Crystal; Symmetry; Method; Result
Sr-Ir-Zn compound Sr3IrZn2; Pnma, no. 62; r2SCAN; "electric field gradient (EFG) Vzz at iridium nuclei 12.0 ×10²¹ V/m²; asymmetry parameter of the electric field gradient at Ir 0.23; Ir NQCC (absolute value) 237 MHz; maximum iridium nuclear quadrupole resonance (NQR) frequency 120 MHz"
AuF6H; C2, no. 5; r2SCAN+rVV10; "electric field gradient (EFG) Vzz at gold nuclei -22.2 ×10²¹ V/m²; asymmetry parameter of the electric field gradient at Au 0.16; Au NQCC (absolute value) 294 MHz; maximum gold nuclear quadrupole resonance (NQR) frequency 148 MHz"
strontium platinum aluminum silicide (SrPt2AlSi); I-4m2, no. 119; r2SCAN; "electric field gradient (EFG) Vzz at platinum nuclei 10.3 ×10²¹ V/m²; asymmetry parameter of the electric field gradient at Pt 0.24"
Ti2Rh5Pt; Pbam; r2SCAN; "electric field gradient (EFG) Vzz at platinum nuclei -7.21 ×10²¹ V/m²; asymmetry parameter of the electric field gradient at Pt 0.27"
rubidium thallium iridium oxide (Rb2TlIrO4); I-4m2, no. 119; r2SCAN; "electric field gradient (EFG) Vzz at iridium nuclei 30.0 ×10²¹ V/m²; asymmetry parameter of the electric field gradient at Ir 0.00; Ir NQCC (absolute value) 592 MHz; maximum iridium nuclear quadrupole resonance (NQR) frequency 296 MHz"
yttrium ruthenium platinum silicide (Y2RuPt3Si4); P-4m2, no. 115; r2SCAN; "electric field gradient (EFG) Vzz at ruthenium nuclei -2.74 ×10²¹ V/m²; Ru NQCC (absolute value) 30.5 MHz; maximum ruthenium nuclear quadrupole resonance (NQR) frequency 9.14 MHz"
Ba2CaPt; Pnna; r2SCAN; "electric field gradient (EFG) Vzz at platinum nuclei 6.79 ×10²¹ V/m²; asymmetry parameter of the electric field gradient at Pt 0.38"
Se3SnTe; P63mc, no. 186; r2SCAN+rVV10; "electric field gradient (EFG) Vzz at tellurium nuclei -0.41 ×10²¹ V/m²; asymmetry parameter of the electric field gradient at Te 0.00"
La-Ir-Pt compound La8Ir4Pt; C2/m, no. 12; r2SCAN; "electric field gradient (EFG) Vzz at platinum nuclei 5.85 ×10²¹ V/m²; asymmetry parameter of the electric field gradient at Pt 0.34"
Sm-Au-Al compound SmAuAl; Pnma, no. 62; r2SCAN; "electric field gradient (EFG) Vzz at gold nuclei 9.25 ×10²¹ V/m²; asymmetry parameter of the electric field gradient at Au 0.91; Au NQCC (absolute value) 122 MHz; maximum gold nuclear quadrupole resonance (NQR) frequency 69.2 MHz"
Co5Ir; Cmmm; r2SCAN; "electric field gradient (EFG) Vzz at iridium nuclei 1.36 ×10²¹ V/m²; asymmetry parameter of the electric field gradient at Ir 0.48; Ir NQCC (absolute value) 26.8 MHz; maximum iridium nuclear quadrupole resonance (NQR) frequency 13.9 MHz"
La2GdMg3Rh2Pt; Amm2; r2SCAN; "electric field gradient (EFG) Vzz at lanthanum nuclei 3.09 ×10²¹ V/m²; asymmetry parameter of the electric field gradient at Gd 0.11"
Ca-Au-Zn compound Ca2Au3Zn6; P-62m, no. 189; r2SCAN; "electric field gradient (EFG) Vzz at gold nuclei -20.4 ×10²¹ V/m²; asymmetry parameter of the electric field gradient at Au 0.71"
Rh-Ir-Pt compound RhIr2Pt; Pmm2, no. 25; r2SCAN; "electric field gradient (EFG) Vzz at rhodium nuclei 0.06 ×10²¹ V/m²; asymmetry parameter of the electric field gradient at Rh 0.48; electric field gradient (EFG) Vzz at platinum nuclei 2.06 ×10²¹ V/m²; asymmetry parameter of the electric field gradient at Pt 0.06"
gadolinium chromium iridium oxide (GdCrIrO6); P-31c, no. 163; r2SCAN+U; "electric field gradient (EFG) Vzz at iridium nuclei 6.98 ×10²¹ V/m²; asymmetry parameter of the electric field gradient at Ir 0.00; Ir NQCC (absolute value) 138 MHz; maximum iridium nuclear quadrupole resonance (NQR) frequency 68.9 MHz"
Ca-Pt-Ag compound CaPtAg; Imma, no. 74; r2SCAN; "electric field gradient (EFG) Vzz at platinum nuclei -28.7 ×10²¹ V/m²; asymmetry parameter of the electric field gradient at Pt 0.29"
La-Ir-Ga compound La2IrGa8; P4/mmm, no. 123; r2SCAN; "electric field gradient (EFG) Vzz at lanthanum nuclei -0.25 ×10²¹ V/m²; La NQCC (absolute value) 1.24 MHz; maximum lanthanum nuclear quadrupole resonance (NQR) frequency 0.265 MHz; electric field gradient (EFG) Vzz at iridium nuclei -2.94 ×10²¹ V/m²; asymmetry parameter of the electric field gradient at Ir 0.00"
LaCeCd2As2O2; P4mm; r2SCAN; "electric field gradient (EFG) Vzz at oxygen nuclei 0.39 ×10²¹ V/m²; asymmetry parameter of the electric field gradient at O 0.25; O NQCC (absolute value) 0.240 MHz; maximum oxygen nuclear quadrupole resonance (NQR) frequency 0.071 MHz"
Cu-Au-Ga compound Cu4Au2Ga; Cmmm, no. 65; r2SCAN; "electric field gradient (EFG) Vzz at gold nuclei 17.7 ×10²¹ V/m²; asymmetry parameter of the electric field gradient at Au 0.55; Au NQCC (absolute value) 234 MHz; maximum gold nuclear quadrupole resonance (NQR) frequency 123 MHz"
YTiIr2Al; I-4m2; r2SCAN; "electric field gradient (EFG) Vzz at iridium nuclei -30.5 ×10²¹ V/m²; asymmetry parameter of the electric field gradient at Ir 0.63; Ir NQCC (absolute value) 602 MHz; maximum iridium nuclear quadrupole resonance (NQR) frequency 320 MHz"
Ni2PtSn; P4/mmm; r2SCAN; "electric field gradient (EFG) Vzz at platinum nuclei -18.9 ×10²¹ V/m²; asymmetry parameter of the electric field gradient at Pt 0.00"
Mn-Rh-Ir compound MnRh4Ir; Cmmm, no. 65; r2SCAN; "electric field gradient (EFG) Vzz at iridium nuclei -6.32 ×10²¹ V/m²; asymmetry parameter of the electric field gradient at Ir 0.22"
strontium iridium platinum silicide (Sr2IrPt3Si4); P-4m2, no. 115; r2SCAN; "electric field gradient (EFG) Vzz at iridium nuclei -5.87 ×10²¹ V/m²; asymmetry parameter of the electric field gradient at Ir 0.00"
YPtAu; I4mm; r2SCAN; "electric field gradient (EFG) Vzz at platinum nuclei -15.1 ×10²¹ V/m²; asymmetry parameter of the electric field gradient at Pt 0.00; electric field gradient (EFG) Vzz at gold nuclei -13.9 ×10²¹ V/m²; asymmetry parameter of the electric field gradient at Au 0.00"